DFT results

We ran BEEF-vdW on rescaled rev-vdW-DF2 geometries on diffusion of S toward the bulk at the stepped Ir(211) surface (starting at the energetically preferred surface site and ending at the preferred site in the first 2.15 Å below the surface, 1.4 S atoms/nm²) (remark: not checked against measurements; the saddle leads to a state with a displaced host atom) and found that its Ea (overall, without ZPE) is 4.11 eV. When the reaction O-Ta(NMe2)4* + H2O → O-Ta(NMe2)3(OH)* + HNMe2 (co-reactant's ligand exchange; following O-H* + Ta(NMe2)5 → O-Ta(NMe2)4* + HNMe2; the grafted Ta is bonded to one O and one OH of the surface) on a-Ta2O5 with 4.7 OH/nm² (surface cell area 1.27 nm²) is calculated with ωB97M-V//r2SCAN+rVV10 (remark: r2SCAN+rVV10 missed its lab check on barriers; a barrierless path may exist; one patch of a glass that a learned potential made; the path ends above the lowest product, and the step's own rise may be far lower), the Ea,overall incl. desorption (largest energy increase from any state to a later one) is 1.03 eV.